Calculated properties

## CuGeTe$_{2}$ (I$\bar{4}$2d)
r2SCAN results
E$_{rel}$ (α-NaFeO$_{2}$ type): -3 meV/atom